DFT results

GGA-PBEsol gives a 2D sheet of MoSnSe₄ an electron work function of 5.19 eV.
MEAM (force field) predicts that MnFe₃ in C2/m ((001)-plane biaxial strain: -1%) has an E(ε) − E(0) of 1.295 meV atom⁻¹ and a direction-averaged in-plane stress σip (positive for tension) of -1.796 GPa.
GGA-PBE predicts that Mn₂AlBi₃ in P-6m2 (at 9 gigapascals) has a density of states N(E) averaged over approximately EF ± 0.2 eV of 0.974 states/eV per atom, a spin polarization near EF of -58.34 % and a maximum site-projected spin moment of 2.587 Bohr magnetons.
HSE gives a 2D sheet of ScSbSeTe₂ a calculated energy gap of 1.58 eV.